Within DFT-LDA, a neutral Cs vacancy (10-fold site) in Cs4SSe (R-3m) (24-atom cell) is found to have a total spin magnetic moment of the cell of 0.928 Bohr magnetons and a largest on-site spin moment of 0.059 Bohr magnetons.
The neutral O vacancy (site 3 of 3) in monoclinic Gd2Si2O7 (C2/m, No. 12) (33-atom cell) was studied in GGA-PBEsol, where its average outward breathing displacement of the defect's nearest neighbours equals -0.045 Å and its maximum host-atom displacement Δr_max equals 0.604 Å.
Within PET-MAD-S 1.6 (machine-learned potential), orthorhombic SrMgGe3 (Cmcm, No. 63) is found to have a Hill shear modulus of 19.60 GPa, a Hill-averaged Young's modulus of 51.55 GPa, a ν_H of 0.315, a v_L (polycrystal) of 3.929 km s⁻¹, a polycrystalline shear wave velocity of 2.041 km s⁻¹ and a Debye temperature (elastic) of 238.2 K.
Within rev-vdW-DF2, Pt-site Pb in tetragonal Ca2PtNiN (P4/mmm, No. 123) (1 in 6) (remark: doubtful: it includes the strain energy of another functional's geometry) is found to have a substitution energy of 1.29 eV.
monoclinic Y3Fe2Ge7 (P2/m, No. 10) was studied in r²SCAN, where its DOS within ~0.4 eV of E_F equals 0.542 states/eV per atom.
The (11-20) surface of BaSrPdAl (R3m) (6.6 Å film) was studied in HSE03, where its calculated bandgap energy equals 0.00 eV.
Within rVV10, SrS2O6 (R3) is found to have a lowest q = 0 optical phonon frequency ν_opt (minus sign if imaginary) of 77.76 cm-1.
Al-site Ga (site 3 of 4) in trigonal Ti5Mo3Al4N4 (P3m1, No. 156) (25% Ga) was studied in MS2, where its DOS within ~0.4 eV of E_F equals 0.533 states/eV per atom.
Within r2SCAN+rVV10, the (11-20) surface of MoRu4Co (P-6m2) (5.4 Å film) is found to have a total magnetic moment per atom of 0.63 μB per atom.
Pd-site Co in tetragonal Ba4PdP2 (I-42d, No. 122) (1 in 4) was studied in r²SCAN (remark: doubtful: the moment doesn't fit the electron count, so bands are partly filled on this k-mesh), where its total spin magnetic moment of the cell equals 2.001 Bohr magnetons and its largest on-site spin moment equals 2.046 Bohr magnetons.
Within r²SCAN, a neutral Hf vacancy (site 1 of 2) in Hf3ZrRu4 (Pmmm) (32-atom cell) is found to have a DOS within ~0.4 eV of E_F of 0.281 states/eV per atom.
trigonal SrRuTeO6 (P312, No. 149) was studied in HSE, where its total magnetic moment per atom equals 0.22 μB per atom.
Within GGA-PBEsol, Cu-site Se in tetragonal SrCuO2 (1 in 8) is found to have a DOS within ~0.4 eV of E_F of 0.258 states/eV per atom.
Within PBEsol+DMFT, Pd3Ni5 (R-3m) is found to have a largest paramagnetic-state d-shell local moment at long times of 0.653 Bohr magnetons and a largest instantaneous d-electron local moment of 1.067 Bohr magnetons.
The (010) surface of Mg2BN2Br (C2/c) (9.9 Å film) was studied in HSE12s, where its ionisation energy equals 6.05 eV.
monoclinic GeSi8C (Cm, No. 8) was studied in HSE, where its calculated largest energy gap near the Fermi level equals 0.356 eV and its calculated energy separation between the highest filled and lowest empty states equals 0.356 eV.